Computed values

* trigonal Ba3CaU2S9 (P-3m1, no. 164): r2SCAN+rVV10 shifted to the HSE06 gap refractive index at 589 nm (E ⊥ c) 2.81, refractive index along the c axis at 589 nm 2.76
* MnInF3 (Ama2): r2SCAN+U (remark: elastically unstable) elastic modulus c11 59.9 GPa, elastic modulus c12 12.6 GPa, elastic modulus c13 14.2 GPa, elastic modulus c22 18.9 GPa, elastic modulus c23 6.7 GPa, elastic modulus c33 17.4 GPa
* monoclinic LiPm2IrO6 (P2_1/c, no. 14): r2SCAN meta-GGA cell volume per atom 11.9 Å^3/atom
* orthorhombic RaYAuSe3 (Cmcm, no. 63): r2SCAN+rVV10 dNN(Au–Se) 2.59 angstrom, dNN(Y–Se) 2.88 angstrom, dNN(Ra–Se) 3.31 angstrom